Calculated properties

r2SCAN+D3(BJ) run on Ca2RhF8 (C2/m), (001) surface plane, 8.5 Å film finished: net moment = 0.09 μB/atom
HISS run on Hf2Mn3Ge (P6_3/mmc), (10-10) surface plane, 12.8 Å film finished: net moment = 1.52 μB/atom
DFT (PBEsol) run on CoNi2Zn (P4/mmm), (110) surface plane, 7.1 Å film finished: net moment = 0.61 μB/atom
DFT (PBEsol) run on K3CrH6 (Fm-3m), (110) surface plane, 5.9 Å film finished: net moment = 0.30 μB/atom
DFT (PBEsol) run on Ti5Fe4Rh (P4/mmm) finished: net moment = 0.03 μB/atom
DFT (PBEsol) run on YMnGe, (001) film, about 14 Å thick (on the ordered crystal's own axes), with Mg for the outermost Y finished: net moment = 0.61 μB/atom
DFT (PBEsol) run on CoPt2Ni (I4/mmm), (100) surface plane, 9.4 Å film finished: net moment = 0.85 μB/atom
DFT-LDA run on Cr2As (P4/nmm), (100) surface plane, 8.7 Å film (remark: doubtful) finished: net moment = 0.83 μB/atom
DFT (PBEsol) run on NdSF (P4/nmm), (001) surface plane, 20.4 Å film finished: net moment = 1.00 μB/atom
WC run on MnAu2Ga (Fm-3m), (110) surface plane, 6.7 Å film finished: net moment = 1.06 μB/atom
DFT (PBEsol) run on MgMnF4 (C2/c), (001) surface plane, 7.3 Å film finished: net moment = 0.83 μB/atom
vdW-DF-cx run on Tl2MnBrCl5 (I4mm) finished: net moment = 0.33 μB/atom
DFT-LDA run on V, (111)-oriented film, about 8 Å thick, with Ti for the outermost V finished: net moment = 0.00 μB/atom
r2SCAN+D3(BJ) run on V2Sn3Se10 (C2/m), free-standing 2D crystal, 1 layer finished: net moment = 0.14 μB/atom
LDA+SOC run on FeIn2S4 (I-42m), (101) surface plane, 4.9 Å film finished: net moment = 0.57 μB/atom
HSE06 hybrid DFT run on AgFeO2, (001)-oriented film, about 10 Å thick (on the ordered crystal's own axes), with Na for the outermost Ag (remark: doubtful: the run may have ended in a false, metastable or unconverged electronic or spin state) finished: net moment = 0.50 μB/atom
HSE06 hybrid DFT run on Sc5Co2In4 (Pbam), (100) surface plane, 3.7 Å film finished: net moment = 0.13 μB/atom
r2SCAN meta-GGA run on LaTiMnB2 (F222) finished: net moment = 0.52 μB/atom
HISS run on YbVO4 (I41/amd) finished: net moment = 0.17 μB/atom
BLYP run on TiW2Mn (F-43m), (110) surface plane, 6.5 Å film finished: net moment = 0.30 μB/atom
r2SCAN meta-GGA run on Ni3Cu (P4/mmm), (110) surface plane, 8.7 Å film finished: net moment = 0.53 μB/atom
WC run on MgYCo2Cu2 (Imm2) finished: net moment = 0.27 μB/atom
r2SCAN meta-GGA run on CeOBiS2 (P4/nmm) finished: net moment = 0.15 μB/atom
BEEF-vdW run on Ti2Co (I4/mmm), (101) surface plane, 11.3 Å film finished: net moment = 0.06 μB/atom